Simulation summary

* Au$_{3}$TaTe$_{4}$ (No. 215), H$_{i}$ defect: the study of a defect in HSE06 (with r²SCAN+rVV10's lattice and size correction) HSE06 donor ionization energy 1.51 eV, defect acceptor charge transition level (CTL) relative to E$_{V}$ from the HSE06 hybrid functional 0.26 eV, HSE06-calculated depth ΔE of the deepest defect level from the closer of E$_{c}$ and E$_{v}$ 0.26 eV, formation energy of interstitial H⁺ at the valence band maximum (HSE06, relative to H$_{2}$ gas) 1.69 eV